Formula  Symmetry  Theory  Remark  Result
Σ = 3 (110)/(114) asymmetrical tilt boundary about [11̄0] in carbon with the diamond cubic structure  -  r2SCAN  may depend on the cell's size  shortest C-C distance 1.43 Å
V8C7  P4332  rev-vdW-DF2  -  shortest C-C distance 2.904 Å; shortest C-V distance 1.918 Å; shortest V-V distance 2.836 Å
the (21-34) twin boundary in WC-type WC  -  r2SCAN  -  shortest C-C distance 1.53 Å; shortest C-W distance 1.98 Å; shortest W-W distance 2.55 Å
Σ51 (551)[1-10] symmetric tilt grain boundary in rock-salt TiC  -  r2SCAN  -  shortest C-C distance 1.33 Å; shortest C-Ti distance 2.00 Å; shortest Ti-Ti distance 2.75 Å
the Σ43 (335)[1-10] symmetric tilt grain boundary in rock-salt TaC  -  r2SCAN  -  shortest C-C distance 1.54 Å; shortest C-Ta distance 2.09 Å; shortest Ta-Ta distance 2.69 Å